Computed values

ensemble Monte Carlo (on r2SCAN's valleys corrected by HSE06) gives the magnesium zinc oxide MgZn4O5 in #156 a fall of the electrons' velocity between the field of its maximum and twice that field at 600 K of 21 %, a maximum drift velocity of electrons at 600 K of 1.79 10⁷ cm/s, a field at which electrons reach 90% of their maximum velocity at 600 K of 360 kV/cm, an electron mobility along the field by Monte Carlo at 600 K of 74 cm²/(V s), a field at the electrons' peak velocity at 600 K of 520 kV/cm and a mean energy of electrons at 100 kV/cm and 600 K of 0.089 eV.